DFT results

C6H6Se4 (space group P21, no. 4) by DFT (LDA) (remark: doubtful: it includes the strain energy of another functional's geometry) → formation energy from the elements 0.26 eV atom⁻¹